Calculated properties

trigonal AlBN$_2$ in P3m1, pressure: 5 GPa by TPSS → calculated bandgap 4.2 eV
hexagonal Ir$_3$Ni in P$\bar{6}$m2 by LDA → V/N 13 A^3/atom
monoclinic GaLaRh in C2/m by LDA (remark: doubtful: it includes the strain energy of another functional's geometry) → formation enthalpy -0.7 eV atom⁻¹
orthorhombic Ga$_2$SiSnSr$_3$ in Imm2, under +2.25% shear between [001] and [100] by PBEsol → N(E) within ~0.2 eV of E$_F$ 0.309 states/eV per atom, E$_{strained}$ − E$_{unstrained}$ 1.237 meV/atom, shear stress component 0.631 GPa
monoclinic ordered Sn$_{2.5}$Ge$_{1.5}$C in Cm by r²SCAN → V/N 23 A^3/atom
ZnInAlSeTe3 in P1 by PBEsol → V/N 30 A^3/atom
tetragonal Al$_2$VZr in P4/mmm by PBEsol → N(E) within ~0.2 eV of E$_F$ 0.706 states/eV per atom, arithmetic mean of the Voigt and Reuss shear moduli 63.16 GPa, VRH Young's modulus 162.6 GPa, single-crystal elastic constant C11 220.1 GPa, single-crystal elastic constant C12 58.64 GPa, single-crystal elastic constant C13 107.4 GPa
monoclinic Co$_2$FeHf$_3$Pt$_6$ in C2/m by r²SCAN → V/N 15 A^3/atom
Sc3N2 in P-3m1, +1.5% biaxial strain in the (0001) plane, other dimensions held by PET-OMat-S (machine-learned potential) → softest optical mode frequency at q = 0 (negative if unstable) 139.5 cm⁻¹
trigonal F$_6$K$_2$Sn in P$\bar{3}$1m by r²SCAN → calculated bandgap 6.5 eV
hexagonal AlCLaO in P6$_3$mc by PET-MAD-S 1.6 (machine-learned potential) (remark: without LO-TO splitting) → top zone-centre optical mode 704 cm⁻¹
monoclinic O$_4$Sr in P2/m by rVV10 → V/N 15 A^3/atom
cubic AgGaHfPd in F$\bar{4}$3m by MACE-MPA-0 (machine-learned potential) → single-crystal elastic constant C11 131.7 GPa, single-crystal elastic constant C12 140.0 GPa, single-crystal elastic constant C44 45.73 GPa
rhombohedral Mg$_2$Pb$_3$S$_3$Se$_2$ in R$\bar{3}$m by PBEsol → formation enthalpy -0.8 eV atom⁻¹
rhombohedral Mg$_2$O$_6$SbY in R3 by PBEsol → softest optical mode frequency at q = 0 (negative if unstable) 171.2 cm⁻¹, ⟨ε$_∞$⟩ 3.874, n$_∞$ (orientational average) 1.968, optical anisotropy Δn (n$_e$ − n$_o$) -0.028
tetragonal AlMn$_2$Pb in I4mm, at the lattice parameters of Mn$_2$AlGe by HSE06 → calculated bandgap 0.0 eV